Computed values

## Ge(100)-(2×1), with one H on each dimer atom versus amorphous SiO2 with 4.1 OH per nm², initial uptake of MoOCl4 with no inhibitor, precursor at 10 Pa
transition-state theory on r2SCAN+rVV10 (no better than guessing on published processes) results
remark: this method missed its lab check on sticking probabilities; first steps on ideal surfaces, not a film's selectivity; one patch of a glass that a learned potential made; the slab has a lower form; this approach missed its lab check on selectivity; uptake on H-terminated Ge may be too low
log10 of the uptake rate on H-terminated Ge over that on SiO2 (250 °C): -3.6
log10 of the uptake rate on H-terminated Ge over that on SiO2 (400 °C): -2.8
log10 of the uptake rate on H-terminated Ge over that on SiO2 (550 °C): -2.1